Simulation summary

Within a photodiode's simulation (drift-diffusion, with HSE06's gap and AMSET on r²SCAN's bands), As₂Te₃ (P2₁/c) is found to have a photodiode quantum efficiency (QE) at 355 nm of 100 %.

Mg₃CdTe₄ (P4̄3m) was studied in a photodiode's simulation (drift-diffusion, with HSE06's gap and AMSET on r²SCAN's bands), where its photodiode quantum efficiency (QE) at 355 nm equals 100 %.